When a Zn atom (bonded to 3 O of the surface) of the adsorbed product of the step O-H* + O-ZnMe* → (O)2Zn* + CH4 (earlier: ZnMe2 binds at O-H and loses Me as CH4) on amorphous SiO2 with a surface OH density of 4.1 nm⁻² (0.69 nm⁻² coverage) is calculated with HSE06 ΔSCF on r2SCAN+rVV10 geometries (remark: its lab check passed, but had no case like this; one small patch, and a learned potential made the glass; the surface is metastable, as it has a lower form; its calibration, in a metal, may not carry over; the product may have lower forms), the binding energy E_b of the zinc 2p3/2 level with respect to the vacuum level of the surface without adsorbates (calibrated to one measured line) is 1029.02 eV.